Formula, Space group, System, Functional, Minimum H–Si interatomic distance in charge state -3 [Å], "Distance of the H atom from the lattice site, charge -3 [Å]"
Si2CN4, Aea2, "H on N's site, on the 8b site with 1 C neighbours at a mean 1.21 Å", HSE06, 1.48, 0.97